First-principles data

1. third transition state in the aqueous cleavage of the Si-H bond of SiH2(NH2)-H (a cluster model of hydrogen-rich nitride or polysilazane) by HF2⁻, 3 further explicit waters, etchant at 1 mol/L, associative path; at this point: Si-H breaks: ωB97M-V/SMD//B3LYP-D4 Wiberg index of the scissile Si–H bond to the leaving group 0.15, q_IAO(central Si) 1.37 e, q_IAO(leaving H) -0.52 e
2. intermediate in the aqueous oxidation of the Si-H bond of SiH-H on an edge of a ten-atom cage cut from silicon and capped with H, as on a (100) face (a cluster model of silicon) by H2O2 with NH3, 3 further explicit waters, etchant at 1 mol/L, its parts already together, multistep oxidation; at this point: adduct: ωB97M-V/SMD//B3LYP-D4 Wiberg index of the scissile Si–H bond to the leaving group 0.90, q_IAO(central Si) 0.53 e, q_IAO(leaving H) -0.16 e, Si–O Wiberg index for the newly created bond 0.36
3. the first transition state in the aqueous cleavage of the Si-H bond of Si(GeH3)3-H (a cluster model of SiGe) by F⁻ with NH4⁺, 3 further explicit waters, etchant at 1 mol/L, its parts already together, associative path; at this point: Si-F forms: ωB97M-V/SMD//B3LYP-D4 Wiberg index of the scissile Si–H bond to the leaving group 0.82, q_IAO(central Si) 0.26 e, q_IAO(leaving H) -0.23 e, Wiberg bond index of the forming Si–F bond 0.14
4. intermediate in the aqueous cleavage of the Si-H bond of Si(SiH3)2F-H (a cluster model of silicon) by water (helped by NH3), 3 further explicit waters, etchant at 1 mol/L, associative path; at this point: adduct: ωB97M-V/SMD//B3LYP-D4 Wiberg index of the scissile Si–H bond to the leaving group 0.90, q_IAO(central Si) 0.75 e, q_IAO(leaving H) -0.17 e, Si–O Wiberg index for the newly created bond 0.52
5. intermediate in the aqueous oxidation of the Si-H bond of Si(OSiH3)(SiH3)2-H (a cluster model of silicon's native oxide) by H2O2 with HF, 3 further explicit waters, etchant at 1 mol/L, its parts already together, multistep oxidation; at this point: adduct: ωB97M-V/SMD//B3LYP-D4 Wiberg index of the scissile Si–H bond to the leaving group 0.91, q_IAO(central Si) 0.67 e, q_IAO(leaving H) -0.15 e
6. first transition state in the aqueous cleavage of the Si-H bond of SiH2(CH3)-H (a cluster model of hydrogen-rich SiC or SiCO) by HF2⁻, 3 further explicit waters, etchant at 1 mol/L, associative path; at this point: Si-F forms: ωB97M-V/SMD//B3LYP-D4 Wiberg index of the scissile Si–H bond to the leaving group 0.81, q_IAO(central Si) 0.84 e, q_IAO(leaving H) -0.27 e, Wiberg bond index of the forming Si–F bond 0.17
7. the first transition state in the aqueous cleavage of the Si-H bond of Si(OSiH3)(SiH3)2-H (a cluster model of silicon's native oxide) by OH⁻ with N(CH3)4⁺, 3 further explicit waters, etchant at 1 mol/L, its parts already together, associative path; at this point: Si-O forms and H transfer: ωB97M-V/SMD//B3LYP-D4 Wiberg index of the scissile Si–H bond to the leaving group 0.92, q_IAO(central Si) 0.66 e, q_IAO(leaving H) -0.14 e, Wiberg bond index of the forming Si–O bond 0.13
8. intermediate in the aqueous oxidation of the Si-H bond of Si(SiH3)F2-H (a cluster model of silicon) by H2SO5, 3 further explicit waters, etchant at 1 mol/L, its parts already together, multistep oxidation; at this point: adduct: ωB97M-V/SMD//B3LYP-D4 Wiberg index of the scissile Si–H bond to the leaving group 0.84, q_IAO(central Si) 1.31 e, q_IAO(leaving H) -0.21 e, Si–O Wiberg index for the newly created bond 0.41